First-principles data

Formula & Space group & Case & Theory & Remark & net spin magnetisation per cell [Bohr magnetons] & Maximum local spin moment [Bohr magnetons] \\
\hline
ordered Ge$_{0.9375}$Si$_{0.0625}$ & No. 156 & neutral Ge vacancy (site 10 of 15), 48-atom cell & PBE & doubtful & 0.418 & 0.024 \\